gaseous CF3CO⁻, singlet, anion of: trifluoroacetyl radical
functional: ωB97X-D3(BJ)
R_C–F: 1.366 angstrom
r(C-C): 1.630 angstrom
R_C–O: 1.227 angstrom

gaseous 1,2,4,5-C6H2F4⁻, doublet, anion of: 1,2,4,5-tetrafluorobenzene
functional: ωB97X-D3(BJ)
remark: the ion is at best metastable
R_C–F: 1.373 angstrom
shortest C–C bond: 1.361 angstrom
length of the longest carbon–carbon bond: 1.419 angstrom
R_C–H: 1.085 angstrom

gaseous C2F5Br, name: bromopentafluoroethane
functional: ωB97X-D3(BJ)
R_C–F: 1.334 angstrom
r(C-C): 1.554 angstrom
R_C–Br: 1.919 angstrom

gaseous CH2FCN, name: fluoroacetonitrile
functional: ωB97X-D3(BJ)
R_C–F: 1.377 angstrom
R_C–H: 1.093 angstrom
r(C-C): 1.472 angstrom
R_C–N: 1.147 angstrom